compound & symmetry & system & theory & remark & result \\
\hline
AlB2-type zirconium diboride & P6/mmm & B-site Br (Br_B), 1 out of 16 & mBEEF & - & density of states within about 0.4 eV of the Fermi level 0.230 states/eV per atom \\
Ag3 Cu3 Ti4 & Amm2 & - & GGA-PBEsol & not the ground state & density of states within about 0.4 eV of the Fermi level 0.925 states/eV per atom; spin polarisation near the Fermi level 3.02 %; largest spin moment on one atom 0.398 μB \\
ScPdAuAg & I-4m2 & neutral H interstitial, 32-atom cell & GAM & - & density of states within about 0.4 eV of the Fermi level 0.408 states/eV per atom \\
Cs2AgCl7 & I4/mmm & (010) surface, 7.6 Å film & GGA-PBEsol & - & ionization potential 6.93 eV \\
Cr1 Ru5 & Cm & (010) face, slab thickness = 4.0 Å & HSE & - & work function 4.29 eV \\
Hf1 N2 O1 Zr1 & I4mm & (100) face, slab thickness = 4.0 Å & HSE & - & calculated band gap 3.95 eV \\
Mo4 Ta1 W1 & Cmmm & (100) face, slab thickness = 6.7 Å & MS-PBEl & - & density of states within about 0.2 eV of the Fermi level 1.048 states/eV per atom \\
SnSi3C2Ge2 & P3m1 & Bi substituting for Si (next to 3 C and 1 Ge), 1 in 12 & r²SCAN & - & lattice constant a 3.676 Å; lattice constant c 12.06 Å; mean distance from the doped site to its 4 nearest neighbours 2.564 Å; change in volume per atom 3.829 % \\